formula, method, remark, result
P3121 IrGe4(0001) on Fm-3m K2S(111), r²SCAN+rVV10 with HSE06 band edges, this method failed a lab check: a barrier's change between two metals on one substrate, electron barrier 1.77 eV; hole barrier 1.59 eV
Ta5Si3 on 3C-SiC(110), r²SCAN with HSE06 band edges, this method failed its lab check, electron barrier 0.37 eV; hole barrier 1.86 eV
ScCu on top of InGaAs₂(001), r²SCAN with HSE06 band edges, this method failed its lab check, electron barrier -0.48 eV; hole barrier 1.00 eV
MoS₂(0001) [P6₃/mmc] covered by La(0001) [P6₃/mmc], r²SCAN+rVV10 with HSE06 band edges, this method failed a lab check: a barrier's change between two metals on one substrate, electron barrier 0.49 eV; hole barrier 0.95 eV
Ca(111) on C(110) (diamond structure), r²SCAN+rVV10 with HSE06 band edges, -, electron barrier 3.98 eV
Ir(111)/AlF₃(10−10), r²SCAN+rVV10 with HSE06 band edges, -, electron barrier 3.15 eV
VSb₂ on top of 6H-SiC(000-1), r²SCAN with HSE06 band edges, this method failed its lab check, electron barrier 0.93 eV; hole barrier 1.98 eV
Pd(111) on KCl(001) (rock salt structure), r²SCAN+rVV10 with HSE06 band edges, -, electron barrier 3.16 eV
AlGaAs₂(001) [P-4m2] [zincblende (100)] covered by SrRuO₃(010) [Pnma], r²SCAN+rVV10 with HSE06 band edges, this method failed a lab check: a barrier's change between two metals on one substrate, electron barrier 0.93 eV; hole barrier 0.82 eV
GeAsSe(001) [Pnna] covered by InBi(001) [P4/nmm], r²SCAN+rVV10 with HSE06 band edges, this method failed a lab check: a barrier's change between two metals on one substrate, electron barrier 1.01 eV; hole barrier 1.27 eV
YGa₆ on top of InAs(100), r²SCAN with HSE06 band edges, this method failed its lab check, electron barrier -0.51 eV; hole barrier 0.76 eV
Ga on top of AlGaAs₂(001), r²SCAN with HSE06 band edges, this method failed a lab check: a barrier's change between two contacts on one III–V crystal; this method failed a lab check: a barrier's change between two nitrides or other such compounds on Si or Ge, electron barrier 1.08 eV; hole barrier 0.66 eV